crystal & space group & functional & result \\
\hline
TlVCl$_4$ & No. 141 & r2SCAN+U+rVV10 & V/N 32.8 Å³ per atom \\
CdGaAsS & R3m & r²SCAN & unsigned quadrupole coupling constant (QCC) of S 7.78 MHz; highest zero-field quadrupole resonance frequency of the S nuclei 3.89 MHz \\
ScCoNiAl & F-43m & r²SCAN & imaginary part of the dielectric constant due to interband transitions at 0.5 eV 23; imaginary part of the dielectric constant due to interband transitions at 0.75 eV 28; imaginary part of the dielectric constant due to interband transitions at 1 eV 27; imaginary part of the dielectric constant due to interband transitions at 1.25 eV 26; imaginary part of the dielectric constant due to interband transitions at 1.5 eV 21; imaginary part of the dielectric constant due to interband transitions at 2 eV 18 \\
MnNi$_3$Rh$_4$ & No. 51 & r²SCAN & V$_{zz}$ at the Mn nucleus -0.91 ×10²¹ V/m²; EFG asymmetry parameter η at the Mn site 0.41; unsigned quadrupole coupling constant (QCC) of Mn 7.30 MHz; highest zero-field quadrupole resonance frequency of the Mn nuclei 2.12 MHz \\
K$_2$LaInBr$_6$ & No. 14 & r2SCAN+rVV10 & mean Bader charge on potassium atoms 0.86 e; mean Bader charge on lanthanum atoms 2.00 e; mean Bader charge on indium atoms 0.74 e; mean Bader charge on bromine atoms -0.74 e \\
Sc2ZrRh5Ge2 & P4/mbm & r²SCAN & average interband ε₂ between 800 and 2500 nm 36 \\
NbMo$_4$ & No. 12 & r²SCAN & imaginary part of the dielectric constant due to interband transitions at 3 eV 22; imaginary part of the dielectric constant due to interband transitions at 5 eV 20 \\
Pd$_3$PtGe & No. 12 & r²SCAN & nearest-neighbour Pd–Ge distance 2.50 Å; nearest-neighbour Pt–Ge distance 2.51 Å \\